Computed values

We ran r²SCAN on PtZnSb (F-43m) and found that its per-atom electron population of the occupied Pt(5d) states is 9.2, its occupied Pt 5d band centre relative to EF is -3.81 eV, its per-atom electron population of the occupied Zn(3d) states is 10, its occupied Zn 3d band centre relative to EF is -7.37 eV, its per-atom electron population of the occupied Sb(5s) states is 1.8 and its occupied Sb 5s band centre relative to EF is -9.81 eV.